Simulation summary

PET-OMAD-S (machine-learned potential) gives a (0001)-oriented surface of dhcp aluminium in P6<sub>3</sub>/mmc (11.8 Å thick) a γ<sub>surf</sub> of 1.0 J/m^2. Measurements on Al (Fm-3m) find a mean surface energy of 1.1 J/m² (300 K, approximate).
PBE gives a (10-10)-oriented surface of trigonal Co<sub>2</sub>NiSi<sub>6</sub> in P-3m1 (6.6 Å thick) a γ<sub>surf</sub> of 1.8 J/m^2.
optB88-vdW gives a (1 0 0)-oriented surface of monoclinic Hf<sub>2</sub>N<sub>2</sub>O in C2/m (11.1 Å thick) (remark: doubtful: it includes the strain energy of another functional's geometry) a γ<sub>surf</sub> of 2.0 J/m^2.
PET-MAD-S 1.6 (machine-learned potential) gives a (11-20)-oriented surface of rhombohedral CdZnTe<sub>2</sub> in R3m (8.8 Å thick) a γ<sub>surf</sub> of 0.3 J/m^2.
r2SCAN gives the (100) surface of TaWMoSi6 in Fmm2 (9.1 Å film) a γ<sub>surf</sub> of 2.3 J/m^2.
LDA gives the (001) surface of S in Cmmm (15.5 Å film) a γ<sub>surf</sub> of 0.4 J/m^2.
PBE predicts that the (010) surface of In2AlN3 in Imm2 (5.1 Å film) (remark: doubtful: it includes the strain energy of another functional's geometry) has a γ<sub>surf</sub> of 1.6 J/m^2.
r2SCAN gives a (1 0 0)-oriented surface of orthorhombic TaPt<sub>3</sub> in Pmmn (6.8 Å thick) a γ<sub>surf</sub> of 2.0 J/m^2.